## YMg2Bi2 (space group P-3m1)
r²SCAN+rVV10 results
abs. cross section per particle volume (small sphere in water, 400–700 nm): 11 μm²/μm³
abs. cross section per particle volume (small sphere in water, 700–1350 nm): 8.8 μm²/μm³

## AcAg2Zn3 (space group P6/mmm)
r2SCAN results
abs. cross section per particle volume (small sphere in water, 400–700 nm): 19 μm²/μm³
abs. cross section per particle volume (small sphere in water, 700–1350 nm): 4.7 μm²/μm³

## Mn2Co2RhPtAl2 (space group P-4m2)
r2SCAN results
abs. cross section per particle volume (small sphere in water, 400–700 nm): 11 μm²/μm³
abs. cross section per particle volume (small sphere in water, 700–1350 nm): 7.0 μm²/μm³

## ScRh4Zn8 (space group I4/mmm)
r2SCAN results
abs. cross section per particle volume (small sphere in water, 400–700 nm): 20 μm²/μm³
abs. cross section per particle volume (small sphere in water, 700–1350 nm): 6.2 μm²/μm³